Within a mean-field microkinetic model on optB88-vdW//rev-vdW-DF2 (worse than guessing on published processes), thermal ALD of Ru on Ru(0001) from Ru(trimethylenemethane)(CO)3, followed by CH3OH (doses: 10 Pa for 2 s then 100 Pa for 10 s, with 5 s purges, tmm: trimethylenemethane) (remark: this model missed its lab check; the model has no sink for the precursor's carbon, so any that stays limits growth; no growth of Ru, with solid C favoured; that may be false, as this functional puts deposition too far uphill; not yet steady) is found to have a net Ru gain per ALD cycle at a substrate temperature of 200 °C of 0.00 atoms/nm².
thermal ALD of RuSi on Ru/Si-terminated CsCl-type RuSi(110) from Ru(acac)3, then SiH3Cl (doses: 10 Pa for 2 s then 100 Pa for 10 s, with 5 s purges, acac: acetylacetonate) was studied in a mean-field microkinetic model on rev-vdW-DF2 (worse than guessing on published processes) (remark: this model missed its lab check; the model has no sink for the precursor's carbon, so any that stays limits growth; saturation is unsure, as dense layers rebuild the surface; no growth of RuSi, with solid C favoured; that may be false, as this functional puts deposition too far uphill), where its net Ru gain per ALD cycle at a substrate temperature of 100 °C equals 0.00 atoms/nm², its net Si gain per ALD cycle at a substrate temperature of 100 °C equals 0.00 atoms/nm², its net Ru gain per ALD cycle at a substrate temperature of 200 °C equals 0.00 atoms/nm² and its net Si gain per ALD cycle at a substrate temperature of 200 °C equals 0.00 atoms/nm².